B20 AlPt in P213 was studied in revPBE (remark: doubtful: it includes the strain energy of another functional's geometry), where its formation energy equals -1.00 eV per atom. When AlPt (P213) is measured, the formation enthalpy is -47.95 kcal/mol (298 K).
An In-for-Sn substitution (In(Sn)) (site 5 of 5) in SSeSn in P3m1, no. 156 (6.67% In doping) was studied in r2SCAN+D3(BJ), where its lattice constant a equals 3.735 Å, its lattice constant c equals 30.51 Å, its mean distance from the doped site to its 6 nearest neighbours equals 2.726 Å and its change in volume per atom equals -0.079 %.
A (001)-oriented surface of magnesium zinc oxide Mg2ZnO3 in Immm, no. 71 (slab thickness = 9.1 Å) was studied in PBE+D3(BJ), where its calculated smallest direct gap equals 1.351 eV.
Within SevenNet-0 (machine-learned potential), GeO4Ti (100) in Cmmm, no. 65 (slab thickness = 6.4 Å) is found to have a surface energy of 0.32 J/m².
The (001) surface of C54 TiGe2 in Fddd (11.0 Å film) was studied in PBE, where its surface energy equals 1.50 J/m².
Heusler Co2MnSi (110) (slab thickness = 7.9 Å) was studied in PBEsol, where its magnetic moment equals 1.09 μB per atom.
Rh2SbSe8 in P-1, no. 2 was studied in r2SCAN (remark: doubtful: it includes the strain energy of another functional's geometry), where its energy of mixing from Rh3Se8 and Sb3Se8 in the R-3 structure equals 36.54 meV/atom.
A N-for-O substitution (N(O)) (next to 2 Sn) in barium tin titanium oxide Ba2SnTiO6 in P4mm, no. 99 (site fraction 1/24) was studied in SevenNet-l3i5 (machine-learned potential), where its substitution energy equals 4.89 eV.
Within PBEsol, GeO8SiSn2 in C2, no. 5 is found to have a lattice constant a of 7.038 Å, a lattice constant b of 7.025 Å and a lattice constant c of 7.668 Å.
A (11-20)-oriented surface of gadolinium yttrium nitride GdY2N3 in P-3m1, no. 164 (slab thickness = 6.9 Å) was studied in PBEsol, where its mean distance to the nearest neighbour equals 2.221 Å, its distance between the film's outermost nuclei equals 5.085 Å and its shortest distance between two atoms equals 2.207 Å.
A neutral He interstitial defect (He(i)) in C3Si2 in I-4m2, no. 119 (50-atom host supercell, C-rich regime) was studied in PBEsol, where its formation energy equals 3.11 eV.
A neutral Fe vacancy (next to 8 Fe) in Fe5Co3 in Im-3m (32-atom cell) was studied in PBEsol, where its density of states within about 0.4 eV of the Fermi level equals 0.678 states/eV per atom, its spin polarisation near the Fermi level equals -40.25 %, its net spin moment of the cell equals 70.61 μB and its largest spin moment on one atom equals 2.734 μB.